DFT results

We ran DD-PBE0 on interstitial oxygen in low-density amorphous InGaZnO4 (5.24 g/cm³) (site forming a peroxide O–O dimer in charge state 0, first O bound to In (2.14, 2.15 Å), second to Zn (2.04 Å) and In (2.28 Å), Fermi energy at the conduction band edge, with respect to ½O2) (remark: a learned potential made the glass; not checked against measurements, and a related check on crystals missed; a single hole may be bound too weakly; one site in one model) and found that its formation energy (charge -1) is -0.25 eV.

When CH3CO(ads) on Mo(321) is calculated with rev-vdW-DF2 (remark: this method missed its lab check), the formation energy (against CH4(g), H2O(g) and H2(g)) is 0.58 eV.

When cyclo[CH(SiCl)CHCHCHCH] adsorbed on Co/Si-terminated CoSi(100) is calculated with r²SCAN+rVV10//rev-vdW-DF2 (remark: the same calculation in rev-vdW-DF2 missed its lab check; the slab's lower magnetic state isn't used), the formation energy (against HCl(g), SiH4(g), CH4(g) and H2(g)) is 3.57 eV.

When N on O's site in amorphous In-Ga-Zn oxide (In:Ga:Zn = 1:1:4) (at an O site originally bonded to Ga at 1.84 Å, Ga at 1.88 Å, Zn at 2.02 Å, Zn at 2.25 Å, Fermi level at the conduction band minimum, against ½N2 and ½O2) is calculated with DD-PBE0 (remark: a learned potential made the glass; not checked against measurements, and a related check on crystals missed; a single hole may be bound too weakly; one site in one model), the formation energy (charge 0) is 4.66 eV.

We ran RPBE//rev-vdW-DF2 on CHC adsorbed on the Ir(111) surface precovered with 3.9 × 10^14 O atoms/cm² (lateral cell area: 1.03 nm²) (remark: the same calculation in rev-vdW-DF2 missed its lab check on clean surfaces) and found that its formation energy (against CH4(g) and H2(g)) is 3.61 eV and its change in adsorption energy from the clean surface (positive if weaker) is 0.40 eV.

When Rh(CH2CHCH)(CO)2* on Al/Rh-terminated RhAl(110) is calculated with RPBE//rev-vdW-DF2 (remark: the same calculation in rev-vdW-DF2 missed its lab check), the formation energy (against Rh(s), CH4(g), H2O(g) and H2(g)) is 6.88 eV.

We ran r2SCAN on an O vacancy near the interface of amorphous HfO2 on amorphous In2O3 (1.6 Å into the amorphous In2O3 from interface 2, at a site bonded to 4 In, Fermi level at the VBM of amorphous In2O3, against O2 molecules) (remark: one site in one model; a nearby site is lower; a lower state of another sort isn't counted; not converged with the cell's size; a lower structure may be missing; not checked against measurements) and found that its formation energy (charge +2) is -0.50 eV.

We ran r²SCAN+rVV10//rev-vdW-DF2 on CH2C(CH2)NC* on Ni/Si-terminated NiSi(111) (remark: the same calculation in rev-vdW-DF2 missed its lab check) and found that its formation energy (against CH4(g), NH3(g) and H2(g)) is 5.12 eV.

When AlHCp adsorbed on Al-terminated Al3Ti(110) is calculated with optB88-vdW//rev-vdW-DF2 (remark: the same calculation in rev-vdW-DF2 missed its lab check), the formation energy (against Al(s), CH4(g) and H2(g)) is 4.52 eV.

When SiBrI adsorbed on C49 TiSi2(021) with Si termination (a < c < b setting) is calculated with rev-vdW-DF2 (remark: this method missed its lab check), the formation energy (against HBr(g), SiH4(g), HI(g) and H2(g)) is -2.43 eV.

When CH3CH2C adsorbed on tetragonal MoSi2(110) with mixed Mo/Si termination is calculated with rev-vdW-DF2 (remark: this method missed its lab check), the formation energy (against CH4(g) and H2(g)) is 1.45 eV.

We ran HSE06 on a single water molecule incorporated molecularly or as two hydroxyl groups in amorphous indium gallium zinc oxide (In:Ga:Zn = 4:2:3) (at a site beside a void where it rests at charge 0 as two hydroxyls, with O bonded to Zn at 2.12 Å, In at 2.18 Å, In at 2.21 Å, and O bonded to In at 2.19 Å, In at 2.25 Å, In at 2.43 Å, Fermi level at the conduction band minimum, against water vapour) (remark: a learned potential made the glass; not checked against measurements, and a related check on crystals missed; without dispersion; one site in one model) and found that its formation energy (charge 0) is -0.91 eV.